{"compound": "NiVGe", "space_group": "Pnma", "method": "PBEsol+DMFT", "largest lasting magnetic moment of any d shell in the paramagnetic regime [μB]": 0.423, "maximum instantaneous local moment of a d shell [μB]": 1.974, "mass enhancement m*/m": 1.431}
{"compound": "GaAlZnSiAs4", "space_group": "I-4", "method": "rSCAN", "average volume per atom [Å3/atom]": 22.2}
{"compound": "SnHgAg2S3Te", "space_group": "Cm", "method": "HSE06 hybrid DFT", "formation energy from the elements [eV/atom]": -0.28}
{"compound": "W5Mo7", "space_group": "C2/m", "method": "HSE12", "density of states N(E) averaged over approximately EF ± 0.4 eV [states/eV per atom]": 0.356}
{"compound": "HgB2C8N8", "space_group": "P-3m1", "method": "HSE06+D3", "calculated energy gap [eV]": 6.46}
{"compound": "ScTaO4", "space_group": "Pmn21", "method": "r2SCAN meta-GGA", "average volume per atom [Å3/atom]": 19.5}
{"compound": "AlY6Te2 (10-10)", "space_group": "P-62m", "system": "7.1 Å film", "method": "GGA-PBEsol", "work function φ [eV]": 3.10}
{"compound": "RhTeBr", "system": "two-dimensional (2D) nanosheet", "method": "mTASK", "CBM depth below vacuum [eV]": 3.74}
{"compound": "Ba2CN2Br2", "space_group": "C2/m", "system": "Se substituting for Br, 1 in 8", "method": "TM", "total magnetic moment per cell [μB]": 1, "largest on-site spin moment [μB]": 0.455}
{"compound": "Mg6ZnIn2", "space_group": "P-62m", "system": "(10-10) surface, 21.0 Å film", "method": "GGA-PBEsol", "work function φ [eV]": 3.88}
{"compound": "FeMn4Ge3", "space_group": "P-31m", "method": "PBEsol+DMFT", "largest lasting magnetic moment of any d shell in the paramagnetic regime [μB]": 3.124, "maximum instantaneous local moment of a d shell [μB]": 3.373}
{"compound": "Co2Rh (100)", "space_group": "P4/nmm", "system": "10.3 Å film", "method": "DFT-LDA", "work function φ [eV]": 4.55}